Calculated properties

An O atom (bonded to 2 In, 1 Ga and 1 Zn; 2.53 Å from the defect) at an O vacancy (charge 0; the missing O was bonded to 1 In, 1 Ga and 2 Zn; nearest metals In at 1.5 Å, Ga at 1.8 Å, Zn at 2.2 Å, Zn at 2.7 Å and Ga at 3.5 Å) in a-InGaZnO4 (cooling rate 3 K/ps) was studied in HSE06 on r2SCAN geometries (remark: such values missed their lab check; a learned potential made the glass; includes a lasting rearrangement of the glass), where its quadrupole coupling C_Q of ¹⁷O equals -2.70 MHz.